At the r2SCAN meta-GGA level, the (001) surface plane of BaMg4Ge3 (P4/mmm) (top layer half a layer of Ba, then Ge) shows a surface energy σ of 0.94 J/m².

At the r2SCAN meta-GGA level, the (110) surface plane of Sr2TmReO6 (Fm-3m) (top layer 2 O, then Sr2TmReO2) shows a surface energy σ of 1.36 J/m².

According to r2SCAN meta-GGA, the (110) surface plane of Bi2(SeO3)2(SeO4) (C2/c) (top layer O, then half a layer of O and Se) has a surface energy σ of 0.31 J/m².

According to r2SCAN+rVV10, the (001) surface plane of C22H18CuLu2N2O18 (P-1) (top layer H (out of HO), then O (out of HO) and CO) has a surface energy σ of 0.40 J/m².

At the r2SCAN+rVV10 level, the (10-17) surface plane of BiSiSe3 (R-3) (top layer Se, then Se (out of SiSe), Si (out of SiSe), BiSe and Se) shows a surface energy σ of 0.31 J/m².

At the r2SCAN meta-GGA level, the (101) surface of Nb4VSi3 (I4/mcm) (ending in Nb over Si) shows a surface energy σ of 2.40 J/m².

At the r2SCAN meta-GGA level, the (001) surface plane of Tb3NiSi2 (Pnma) (top layer Tb, then Si) shows a surface energy σ of 1.26 J/m².

According to r2SCAN meta-GGA, the (201) surface plane of BaPd2S4 (P2_1/m) (top layer S (out of 3 S), then S, 2 S (out of 3 S) and BaPd) has a surface energy σ of 0.54 J/m².

At the r2SCAN meta-GGA level, the (100) surface plane of HgCd4O5 (I4/m) (top layer half a layer of HgO, then CdO) shows a surface energy σ of 0.89 J/m².

At the r2SCAN meta-GGA level, the (001) surface plane of UIrGa5 (P4/mmm) (top layer half a layer of Ir, then 2 Ga) shows a surface energy σ of 1.54 J/m².

According to r2SCAN meta-GGA, the (111) surface of Ti(AsO4)F (C2/c) (ending in O over F and AsO) has a surface energy σ of 0.73 J/m².

At the r2SCAN meta-GGA level, the (010) surface plane of Sr2RhIrO6 (C2/m) (top layer Sr2RhIrO6, then Sr2RhIrO6) shows a surface energy σ of 1.75 J/m².

According to r2SCAN+U, the (010) surface plane of K2Fe(SO4)F3 (Pbcn) (top layer 2 O, then S, 2 O, 2 K, F and 2 F) has a surface energy σ of 0.41 J/m².

According to r2SCAN meta-GGA, the (001) surface plane of CrB (Cmcm) (top layer CrB, then CrB) has a surface energy σ of 3.59 J/m².

At the r2SCAN meta-GGA level, the (110) surface plane of antiperovskite Fe3NiN (top layer half a layer of Fe, then FeNiN) shows a surface energy σ of 1.88 J/m².

At the r2SCAN meta-GGA level, the (101) surface plane of Au4Ga3 (I4/mmm) (top layer half a layer of Ga, then Au) shows a surface energy σ of 0.67 J/m².